{"compound": "TiAl3 intermetallic", "space_group": "I4/mmm, #139", "system": "substitutional K on the Al site (K_{Al}), most stable of the symmetry-inequivalent sites", "method": "r2SCAN meta-GGA", "Bader charge of K [e]": 0.43, "magnetic moment of K [μB]": 0.08, "relaxation volume [Å³]": 16.4, "shortest K-Ti distance [Å]": 2.85, "shortest K-Al distance [Å]": 2.98}
{"compound": "initial TS of water-driven Si–N bond breaking in SiF3–N(SiH3)2 (silicon nitride cluster model) in aqueous solution", "system": "1 further explicit water, in pure water, associative path; at this point: Si-O forms", "method": "ωB97M-V/SMD//B3LYP-D4", "remark": "the vibrations don't confirm a saddle", "Si-N Wiberg bond order (bond to the leaving group)": 0.82, "intrinsic atomic orbital charge on the central Si [e]": 2.04, "intrinsic atomic orbital charge on the leaving N [e]": -1.35, "Si-O Wiberg bond order (forming bond)": 0.09}
{"compound": "the reaction (CH3)3CNH2* → CH3C(CH2)(CH3)NH2* + H* on Rh(111) precovered with 3.0 PF3 per nm²", "system": "1.01 nm² cell", "method": "harmonic transition-state theory on RPBE//rev-vdW-DF2", "remark": "may be too fast, as any rise to the separated fragments isn't counted", "log10 of the forward rate constant in s⁻¹ (200 °C)": -0.2, "log10 of the forward rate constant in s⁻¹ (300 °C)": 2.0, "log10 of the forward rate constant in s⁻¹ (400 °C)": 3.5}
{"compound": "monoclinic HfO2", "space_group": "P21/c, #14", "system": "complex of substitutional W on the Hf site and the O vacancy (W_{Hf}–V_{O}), on O bonded to 3 Hf at 2.08 Å on average, magnetization 1 μB per cell at charge +3 and 2 μB per cell at charge +2", "method": "HISS", "remark": "the spin is unsure; the pair isn't bound at some charges; the host also self-traps holes; such values missed their lab check", "vertical emission energy if radiative (hole capture at charge +2) [eV]": 2.16, "vertical photoionization energy (hole release from charge +3) [eV]": 4.46}
{"compound": "subsurface interstitial N under the Ru(10-10) surface", "system": "the most weakly bound atom of an adsorbed layer of 4.3 N atoms/nm² (3 per cell), with the others left on the surface, most stable site up to 2.15 Å deep", "method": "rev-vdW-DF2", "largest displacement of a host atom (in the cell, from all its N atoms together) [Å]": 0.82, "strain energy of the host lattice (in the cell, from all its N atoms together) [eV]": 2.02}
{"compound": "amorphous InGaZnO_x (In/Ga/Zn molar ratio 2/1/1)", "system": "O atom (bonded to 2 In and 1 Ga; 3.60 Å from the defect) at an O vacancy holding one H (charge -1; as H on metal; the missing O was bonded to 1 In, 1 Ga and 1 Zn; nearest metals Ga at 1.5 Å, In at 1.8 Å, Zn at 2.1 Å, In at 3.6 Å and In at 3.6 Å)", "method": "r2SCAN meta-GGA", "remark": "not checked against measurements; a learned potential made the glass; it may ionize in a larger cell; metals trap two of the electrons, and in HSE06 such forms are almost never as stable as charge +1; without the cell's charged background, about 0.2 eV higher per unit of positive charge; with the core hole its sign may differ", "initial-state O 1s binding-energy shift (relative to its element's mean in the defect-free film) [eV]": 0.08, "initial-state O 1s binding-energy shift (relative to the same atom without the defect) [eV]": -0.13}
{"compound": "(001) surface of monoclinic ZrO2, hydroxylated with 7.5 bridging OH per nm²", "system": "reaction O-Ti(NMe2)3* + H2O → O-Ti(NMe2)2(OH)* + HNMe2 (co-reactant's ligand exchange; following O-H* + Ti(NMe2)4 → O-Ti(NMe2)3* + HNMe2; the grafted Ti is bonded to two O and one OH of the surface), simulation cell of area 1.07 nm²", "method": "r²SCAN+rVV10", "zero-point correction to the activation barrier (from the adsorbed state) [eV]": -0.11, "zero-point correction to the transition-state energy (relative to the separated reactants) [eV]": 0.00, "zero-point correction to the adsorption energy before reaction [eV]": 0.11, "zero-point correction to the reaction energy (from the separated reactants to the separated products) [eV]": 0.07}
{"compound": "O vacancy near the interface of HfO2/SiO2 on Si(001)", "system": "a-SiO2, 0.4 Å from interface 3, the 2nd SiO2/HfO2 interface, 2 Hf + 1 Si nearest neighbours", "method": "HISS", "remark": "one site in one model; one charge is only metastable; not converged with the cell's size; the same calculation in HSE06 missed its lab check", "transition level above valence band of Si (+2/0) [eV]": -0.05}
{"compound": "β-ZrF4(100)", "system": "ligand transfer F* + B(CH3)3 → CH3* + BF(CH3)2, which hands CH3 to a top Zr atom (originally bonded to 6 F), 1.54 nm² cell", "method": "r²SCAN+rVV10", "Bader charge of the reacting Zr atom at the transition state [e]": 2.77, "Bader charge of the reacting F atom at the transition state [e]": -0.83, "Bader charge of the reacting B atom at the transition state [e]": 2.11, "Bader charge of the reacting C atom at the transition state [e]": -0.51}
{"compound": "amorphous InGaZnO_x (In/Ga/Zn molar ratio 2/1/3)", "system": "In atom (bonded to 5 O; 2.72 Å from the defect) at an O vacancy holding two H (charge +2; as one H on metal and a hydroxyl; the missing O was bonded to 1 Ga and 3 Zn; nearest metals Zn at 1.9 Å, Zn at 2.0 Å, Zn at 2.3 Å, Ga at 3.1 Å and Zn at 3.4 Å)", "method": "LAK on r²SCAN geometries", "remark": "such values missed their lab check, which had only other elements; a learned potential made the glass", "quadrupole coupling C_Q of ¹¹⁵In [MHz]": 233}
{"compound": "IrAl intermetallic", "space_group": "Pm-3m, #221", "system": "substitutional Ag on the Al site (Ag_{Al})", "method": "r2SCAN meta-GGA", "remark": "not checked against measurements; the ideal crystal is unstable in this method; may not be converged with the cell's size", "solution energy (against bulk Ag and bulk Al) [eV]": 2.67}
{"compound": "O vacancy near the interface of orthorhombic HfO2(100) on amorphous SiO2", "system": "5.7 Å inside o-HfO2 from interface #2, site with 3 Hf neighbours", "method": "HSE06 hybrid DFT", "remark": "one site in one model; this method missed its lab check", "transition level above valence band of amorphous SiO2 (0/-2) [eV]": 5.71, "transition level below conduction band of amorphous SiO2 (0/-2) [eV]": 1.76}